First-principles data

film of cubic NiAl(110) on orthorhombic OsAs2(001) / r2SCAN+rVV10 / shortest nearest-neighbor distance across the interface: 2.33 Å / interface dipole potential step ΔV: -0.125 eV
Fm-3m Pb(100) on C2/m Sb2AsS2(20-1) / r2SCAN+rVV10 / shortest nearest-neighbor distance across the interface: 3.17 Å / interface dipole potential step ΔV: -0.327 eV
P-6m2 MoC(11-20) on P21 HfZrO4(10-2) [ferroelectric hafnia (210)] / r2SCAN+rVV10 / shortest nearest-neighbor distance across the interface: 1.99 Å / interface dipole potential step ΔV: 0.563 eV
film of tetragonal TaO2(100) on rhombohedral Al4C3(0001) / r2SCAN+rVV10 / shortest nearest-neighbor distance across the interface: 1.87 Å / interface dipole potential step ΔV: 1.45 eV
film of monoclinic ZrTe3(001) on monoclinic MgV2O6(001) / r2SCAN+rVV10 / shortest nearest-neighbor distance across the interface: 3.19 Å / interface dipole potential step ΔV: -0.170 eV
film of tetragonal NbP(001) on tetragonal MgSb2O6(100) / r2SCAN+rVV10 / shortest nearest-neighbor distance across the interface: 1.89 Å / interface dipole potential step ΔV: -1.67 eV
film of hexagonal Mg(10-10) on orthorhombic ZrO2(100) / r2SCAN+rVV10 / shortest nearest-neighbor distance across the interface: 2.00 Å / interface dipole potential step ΔV: -0.0355 eV
film of cubic Al(111) on tetragonal ZnF2(101) / r2SCAN+rVV10 / shortest nearest-neighbor distance across the interface: 1.83 Å / interface dipole potential step ΔV: -1.02 eV
film of rhombohedral PdCoO2(0001) on monoclinic ScTaO4(110) / r2SCAN+rVV10 / shortest nearest-neighbor distance across the interface: 2.00 Å / interface dipole potential step ΔV: 0.158 eV
film of cubic Nb(110) on monoclinic Y2Si2O7(110) / r2SCAN+rVV10 / shortest nearest-neighbor distance across the interface: 2.14 Å / interface dipole potential step ΔV: 1.72 eV
film of cubic ErMg(110) on rhombohedral ZnSnF6(01-12) / r2SCAN+rVV10 / shortest nearest-neighbor distance across the interface: 1.95 Å / interface dipole potential step ΔV: -2.55 eV
Fm-3m Yb(110) on F-43m CdTe(110) / r2SCAN+rVV10 / shortest nearest-neighbor distance across the interface: 3.00 Å / interface dipole potential step ΔV: -1.14 eV